Computed values

| Formula | Case | Method | Remark | Total electron-impact ionization cross section at 50 eV [Å²] | Total electron-impact ionization cross section at 70 eV [Å²] | Total electron-impact ionization cross section at 100 eV [Å²] | Total electron-impact ionization cross section at 200 eV [Å²] | Total electron-impact ionization cross section at 500 eV [Å²] | Total electron-impact ionization cross section at 1000 eV [Å²] |
|---|---|---|---|---|---|---|---|---|---|
| gaseous Ru(NH2)3 | name: triamidoruthenium | binary-encounter-Bethe (BEB) theory on G0W0 levels//ωB97X-D3(BJ) | not checked against measurements | 15.7 | 16.5 | 16.0 | 12.8 | 7.62 | 4.64 |
| gaseous Mo(iPrCp)H | name: hydrido(isopropylcyclopentadienyl)molybdenum | binary-encounter-Bethe (BEB) theory on G0W0 levels//ωB97X-D3(BJ) | not checked against measurements; a ground state's spin is unsure | 27.3 | 28.3 | 27.1 | 21.1 | 12.2 | 7.38 |
| gaseous BH(NEt2) | name: (diethylamido)hydridoboron | binary-encounter-Bethe (BEB) theory on G0W0 levels//ωB97X-D3(BJ) | not checked against measurements | 15.5 | 16.4 | 15.8 | 12.4 | 7.24 | 4.37 |
| gaseous GaMe(O2CH) | name: (formato)(methyl)gallium | binary-encounter-Bethe (BEB) theory on G0W0 levels//ωB97X-D3(BJ) | not checked against measurements | 10.5 | 11.4 | 11.4 | 9.55 | 6.01 | 3.79 |
| gaseous Mn(OH) | name: hydroxomanganese | binary-encounter-Bethe (BEB) theory on G0W0 levels//ωB97X-D3(BJ) | not checked against measurements | 5.90 | 6.26 | 6.26 | 5.35 | 3.42 | 2.16 |
| gaseous Mo(C2H4)(CO)2 | name: dicarbonyl(ethylene)molybdenum | binary-encounter-Bethe (BEB) theory on G0W0 levels//ωB97X-D3(BJ) | not checked against measurements | 18.5 | 19.5 | 19.0 | 15.2 | 9.06 | 5.52 |
| gaseous PtMe2(PMe3) | name: dimethyl(trimethylphosphine)platinum | binary-encounter-Bethe (BEB) theory on G0W0 levels//ωB97X-D3(BJ) | not checked against measurements | 28.7 | 29.6 | 28.3 | 22.0 | 12.7 | 7.65 |
| gaseous MoCp2 | name: bis(cyclopentadienyl)molybdenum | binary-encounter-Bethe (BEB) theory on G0W0 levels//ωB97X-D3(BJ) | not checked against measurements | 31.3 | 32.4 | 31.0 | 24.1 | 13.9 | 8.41 |
| gaseous AlMe(SH) | name: methyl(sulfanyl)aluminium | binary-encounter-Bethe (BEB) theory on G0W0 levels//ωB97X-D3(BJ) | not checked against measurements | 11.2 | 11.2 | 10.3 | 7.63 | 4.23 | 2.50 |
| gaseous SnEt2Cl | name: chlorodiethyltin | binary-encounter-Bethe (BEB) theory on G0W0 levels//ωB97X-D3(BJ) | not checked against measurements | 19.8 | 20.4 | 19.3 | 14.7 | 8.35 | 4.99 |
| gaseous Ir(EtCp)(C2H4)2 | name: (ethylcyclopentadienyl)bis(ethylene)iridium | binary-encounter-Bethe (BEB) theory on G0W0 levels//ωB97X-D3(BJ) | not checked against measurements | 36.9 | 38.4 | 36.9 | 28.8 | 16.7 | 10.1 |
| gaseous Ge(dmamp) | name: (1-dimethylamino-2-methyl-2-propoxo)germanium | binary-encounter-Bethe (BEB) theory on G0W0 levels//ωB97X-D3(BJ) | not checked against measurements | 24.6 | 25.7 | 24.8 | 19.4 | 11.3 | 6.82 |